Calculated properties

Within PBEsol, substitutional gallium on the platinum site in orthorhombic PtSi (1 out of 16) (remark: doubtful: it includes the strain energy of another functional's geometry) is found to have a ΔE_sub of 2.64 eV.